DFT results

* Ga3Al2P4N (R3m): LC-ωPBE calculated smallest direct gap 5.032 eV
* Cs3TaS2Se2 (Fmm2): MN12-SX calculated smallest direct gap 3.093 eV